Simulation summary

DD-r2SCAN run on monoclinic HfO₂, Sc-Cu pair (Sc_Hf–Cuᵢ), total magnetic moment 1 μB for q = -1 and 0 μB for q = -2 (remark: one charge is never the lowest (negative U); the host also self-traps holes; such values missed their lab check) finished: PL FWHM (0 K, hole capture, initial charge -2) = 0.51 eV
DD-r2SCAN run on InGaZnO4 (P2/m), N on O's site next to Sn on Ga's site, with its cations ordered, on the O site with 2 Ga + 2 Zn neighbours at a mean 2.03 Å, net spin 1 μB at charge +1 and 0 μB at charge 0, in a metastable form at charge 0 (remark: such values missed their lab check) finished: emission bandwidth at 0 K for electron capture by a center of charge +1 = 0.47 eV, PL FWHM (0 K, hole capture, initial charge 0) = 0.43 eV
HISS run on wurtzite AlN (P6₃mc, no. 186), Al-site Pd (Pd_Al), total magnetic moment 2 μB for q = +1 and 3 μB for q = 0 (remark: such values missed their lab check) finished: emission bandwidth at 0 K for electron capture by a center of charge +1 = 0.51 eV, PL FWHM (0 K, hole capture, initial charge 0) = 0.46 eV
HISS run on α-Al₂O₃ (R3̄c, no. 167), C-vacancy pair (C_O–V_O), net spin moment: 1 μB for charge +1, 0 μB for charge 0, metastable defect configuration for charge +1 (remark: such values missed their lab check) finished: emission bandwidth at 0 K for electron capture by a center of charge +1 = 0.72 eV, PL FWHM (0 K, hole capture, initial charge 0) = 0.75 eV